crystal; symmetry; case; functional; remark; result; experiment
CdZn₃SeTe₃; Pmm2; -; MACE-MPA-0 (machine-learned potential); -; heat of formation -0.5 eV atom⁻¹; -
MgSnSTe; P4/mmm; 1.5 GPa; DFT-PBE; -; cell volume per atom 25 Å³ per atom; -
HfSnO₄; Cmmm; -; LAK; doubtful: it includes the strain energy of another functional's geometry; heat of formation -3.0 eV atom⁻¹; -
Sr2LaTaN4; C2/m; -; DFT-PBE; -; "unit-cell parameter a 12.07 Å; b lattice parameter 3.449 Å; unit-cell edge length c 6.232 Å; density 7.173 g/cc; mean NN distance 2.304 Å; β (conventional cell) 100.5 degrees"; -
InGaPSb; P3m1; -; RPBE; -; calculated VBM–CBM gap 0.0 eV; -
6H-ZnSe; P63mc; started as P63mc; DFT-PBE; -; calculated VBM–CBM gap 1.2 eV; ZnSe (F-43m): band gap = 2.7 eV (p-type)
AlNO₄; I4̄; -; DFT-PBEsol; -; cell volume per atom 11 Å³ per atom; -
hcp Al; -; -; DFT-PBE; -; softest optical mode frequency at q = 0 (negative if unstable) 139.5 cm^-1; -